[r²SCAN shifted to the HSE06 gap with spin–orbit coupling] Ba2Bi6O27SrTa6 [Immm]: onset of direct absorption at 1 per μm = 3.69 eV, calculated onset above band gap = 0.53 eV, onset of direct absorption at 10 per μm = 4.36 eV, direct absorption at 589 nm = 0.00 per μm, efficiency of an ideal solar cell 0.5 μm thick by direct absorption = 0.6 %
[r²SCAN] BrHK2O [P2_1/m]: bulk modulus = 19 GPa
[r²SCAN] Ca3Pd2Sn7 [Cmmm]: interband ε2 (0.5 eV) = 74, interband ε2 (0.75 eV) = 42, interband ε2 (1 eV) = 29, interband ε2 (1.25 eV) = 28, interband ε2 (1.5 eV) = 23, interband ε2 (2 eV) = 15
[r²SCAN] K2Zr(IO3)6 [R-3]: electrons per atom (filled shells, O 2p) = 4.9, band centre from the valence band top (filled shells, O 2p) = -2.21 eV
[r²SCAN+rVV10] Cl2GeO [Pnna]: energy above hull = 79 meV/atom, cohesive energy = 3.74 eV/atom, density = 2.63 g/cm³
[r²SCAN+rVV10] PtS2Se4Ta2 [C2/m]: band centre from the Fermi level (filled shells, S 3p) = -3.58 eV
[r²SCAN+rVV10] Tl4TeCl2 [I-42d]: volume = 32 Å³ per atom
[r²SCAN] IrTc [P-6m2]: permittivity at 633 nm (ε1) = 13, permittivity at 633 nm (ε2) = 58